Computed values

clean (110) surface of molybdenum, reaction Al(iBu)3 → Al(iBu)2* + iBu* (Al(iBu)3 = triisobutylaluminium) at a full inhibitor layer of (dimethylamino)trimethylsilane (bound by SiMe3(NMe2) → SiC5H14N* + ½ H2; 2.0 per nm²), less one molecule per cell,, 1.54 nm² of surface per supercell
functional: r²SCAN+rVV10
q_Bader of the reacting Mo atom at the transition state: 0.10 e
q_Bader of the reacting Al atom at the transition state: 1.75 e
q_Bader of the reacting C atom at the transition state: -0.43 e